DFT results

* Rb2CaCrCl6 (rubidium calcium chromium chloride) (I4/mmm): r2SCAN+U+rVV10 magnetic moment 0.00 Bohr magnetons per atom
* Ba2CeNpS6 (barium cerium neptunium sulfide) (P21/c): r2SCAN+rVV10 5p-projected electron count per Ba site in the occupied bands 6.0, occupied Ba 5p band center relative to the valence band maximum -12.31 eV, 5d-projected electron count per Ce site in the occupied bands 2.2, 4f-projected electron count per Ce site in the occupied bands 1.0, occupied Ce 4f band center relative to the valence band maximum -1.27 eV, 6d-projected electron count per Np site in the occupied bands 2.4